DFT results

ordered Hf<sub>0.5</sub>Ti<sub>0.5</sub>Pd<sub>2</sub>Al [P-6m2], (11-20)-oriented surface, 4.2 Å thick film by PBEsol → density of states within about 0.2 eV of the Fermi level 0.951 states/eV per atom
TiMoSn [I4/mmm], (110)-oriented surface, 4.4 Å thick film by r2SCAN → surface energy 1.64 J/m2
CuSnBi [F-43m] by r2SCAN → lattice constant a 6.627 Å
thortveitite-type indium germanate, substitutional Si on the Ge site (Si<sub>Ge</sub>), doped with 25% silicon by HSE06 → lattice constant a 6.656 Å, lattice constant b 8.797 Å, lattice constant c 4.888 Å, mean distance from the doped site to its 4 nearest neighbours 1.637 Å, change in volume per atom -2.098 %
Mg<sub>3</sub>Zr<sub>4</sub> [P6<sub>3</sub>/m], (0001)-oriented surface, 9.9 Å thick film by r2SCAN → computed band gap 0.00 eV
ScHf<sub>4</sub>N<sub>5</sub> [R-3m], neutral missing N atom (v<sub>N</sub>) (site 3 of 3), supercell size: 30 atoms, reference: pure elements by r2SCAN (remark: doubtful) → formation energy 4.21 eV
HfZr2SnSe8 [P-3m1], Ga substituting for Sn, 1 in 4 by r2SCAN+rVV10 (remark: doubtful: the moment doesn't fit the electron count, so bands are partly filled on this k-mesh) → net spin moment of the cell 0.780 μB, largest spin moment on one atom 0.090 μB
hexagonal WSi2 [P6222], Gd substituting for W, 1 in 9 by HSE06 → computed gap between filled and empty levels 0.000 eV
lutetium pyrosilicate [C2/m], substitutional Se on the Si site (Se<sub>Si</sub>), 1 in every 6 substituted by PBEsol → substitution energy 7.41 eV
Au<sub>9</sub>Sn [C2/m] by PET-OMat-S (machine-learned potential) → shear modulus (Hill average) 6.05 GPa, Young's modulus (Hill average) 17.84 GPa, Poisson's ratio (Hill average) 0.474, longitudinal speed of sound in a polycrystal 2.712 km/s, transverse speed of sound in a polycrystal 0.598 km/s, elastic Debye temperature 76.83 K
CaPtGa<sub>2</sub> [Cmcm], (001)-oriented surface, 13.8 Å thick film by r2SCAN+SOC → work function 4.19 eV
MoSi2-type Cr<sub>2</sub>Al by rVV10 → density of states within about 0.4 eV of the Fermi level 0.824 states/eV per atom
NaBiZr<sub>2</sub>O<sub>6</sub> [C2/m], neutral missing O atom (v<sub>O</sub>) (3-fold site), supercell size: 30 atoms, reference: pure elements by r2SCAN → formation energy 4.36 eV
BiSb<sub>3</sub>SeTe<sub>5</sub> [Cm], two-dimensional crystal, 2 ML by r2SCAN+D3(BJ) → mean electron effective mass 0.12 m_e
MoMn<sub>2</sub>Al [P4/mmm], (110)-oriented surface, 8.3 Å thick film by PBEsol → net magnetic moment 0.53 μB/atom
Zr<sub>3</sub>C<sub>2</sub>N [P-3m1], (10-10)-oriented surface, 11.4 Å thick film by r2SCAN → work function 4.11 eV
TaVMoRu [P4mm] by r2SCAN → lattice constant a 3.109 Å, lattice constant c 6.226 Å
ordered Sr<sub>0.5</sub>Ca<sub>0.5</sub>SnO<sub>3</sub> [Pmn2<sub>1</sub>] by DD-PBE0 → computed widest gap near the Fermi level 4.577 eV, computed gap between filled and empty levels 4.577 eV
Y<sub>5</sub>Sc<sub>3</sub>As<sub>4</sub>P<sub>4</sub> [C2/m] by PBEsol → formation energy -1.55 eV/atom
Cu<sub>2</sub>Ag<sub>3</sub> [C2/m] by MACE-MPA-0 (machine-learned potential) → volume 15.7 Å³/atom
Mg<sub>2</sub>Cd<sub>4</sub>Se<sub>5</sub>Te [P1], substitutional P on the Se site (P<sub>Se</sub>) (site 5 of 5), 1 in every 20 substituted by HSE06 → computed widest gap near the Fermi level 1.679 eV, computed gap between filled and empty levels 0.000 eV
Hf<sub>2</sub>Cu<sub>2</sub>Ga [P4/mbm], substitutional Li on the Ga site (Li<sub>Ga</sub>), 1 in every 6 substituted by HSE06 (remark: doubtful: it includes the strain energy of another functional's geometry) → substitution energy 1.85 eV
Ti<sub>2</sub>TaMo<sub>6</sub> [C2/m] by PET-MAD-S 1.6 (machine-learned potential) → shear modulus (Hill average) 78.06 GPa, Young's modulus (Hill average) 203.0 GPa, Poisson's ratio (Hill average) 0.300, longitudinal speed of sound in a polycrystal 5.281 km/s, transverse speed of sound in a polycrystal 2.822 km/s, elastic Debye temperature 372.1 K
Pd<sub>5</sub>CuGa<sub>6</sub> [Cmmm] by HISS → computed band gap 0.00 eV
MgHgZn<sub>4</sub>Te<sub>6</sub> [P3m1] by HSE06 → computed widest gap near the Fermi level 1.390 eV, computed gap between filled and empty levels 1.390 eV
PdSi<sub>3</sub>P<sub>2</sub> [P1], substitutional In on the Si site (In<sub>Si</sub>) (site 6 of 6), 1 in every 18 substituted by HSE06 (remark: doubtful: it includes the strain energy of another functional's geometry) → substitution energy 1.26 eV
Ca<sub>3</sub>Ga<sub>4</sub>Si<sub>2</sub> [C2/m], (110)-oriented surface, 7.8 Å thick film by LDA → density of states within about 0.2 eV of the Fermi level 0.520 states/eV per atom
ordered Cd<sub>0.6</sub>Zn<sub>0.4</sub>Se<sub>0.4</sub>Te<sub>0.6</sub> [Imm2], (100)-oriented surface, 8.7 Å thick film by SCAN+rVV10 (remark: doubtful: it includes the strain energy of another functional's geometry) → surface energy 0.35 J/m2
FeCoPtNi [I-4m2], (100)-oriented surface, 7.3 Å thick film by r2SCAN+rVV10 → work function 4.70 eV
MgTiIrPt [I-4m2], (100)-oriented surface, 4.1 Å thick film by HSE06 → computed band gap 0.00 eV
Sc3In3Al2N8 [P3m1], neutral O interstitial, 32-atom cell by HSE06 → computed widest gap near the Fermi level 2.622 eV, computed gap between filled and empty levels 2.622 eV
Ti<sub>3</sub>Ga [Pm-3n], substitutional Ge on the Ga site (Ge<sub>Ga</sub>), 1 in every 8 substituted by r2SCAN → density of states within about 0.4 eV of the Fermi level 1.266 states/eV per atom